Calculated properties

crystal  case  functional  remark  result
amorphous SiO2 with 4.1 OH/nm²  reaction O-H* + O-GeH3* → (O)2GeH2* + H2 (later ligand exchange; following O-H* + Ge2H6 → O-GeH3* + GeH4; the grafted Ge is bonded to one O of the surface; GeH3 = germyl), 1.45 nm² cell  transition-state theory on HSE06-D3(BJ)//r2SCAN+rVV10  r2SCAN+rVV10 missed its lab check on barriers; may be largely strain; one patch of a glass that a learned potential made  log10 of the rate constant in s⁻¹ at 100 °C -15.5; log10 of the rate constant in s⁻¹ at 200 °C -9.8; log10 of the rate constant in s⁻¹ at 300 °C -6.1; log10 of the rate constant in s⁻¹ at 400 °C -3.5
NH2/NH-terminated β-Si3N4(10-10) (4.5 NH2/nm², 4.5 NH/nm²)  etch step (*N)Si(OH)3 + H2O(g) + H2O(g) → *NH + H2O(g) + Si(OH)4(g) (H2O breaking the last Si-N back bond, with a second H2O as the proton's relay; once the site has reacted with 2 H2O; the site also has a dative bond to *NH2), 1.32 nm² cell  transition-state theory on HSE06-D3(BJ)//r2SCAN+rVV10 with a CCSD(T) cluster correction  r2SCAN+rVV10 missed its lab check on barriers; a barrierless path may exist; a higher saddle may lie on the way; a lower path may exist  decadic logarithm of the barrier-crossing rate constant in s⁻¹ from the adsorbed state at 25 °C -9.5; decadic logarithm of the barrier-crossing rate constant in s⁻¹ from the adsorbed state at 250 °C -0.1; decadic logarithm of the barrier-crossing rate constant in s⁻¹ from the adsorbed state at 600 °C 4.8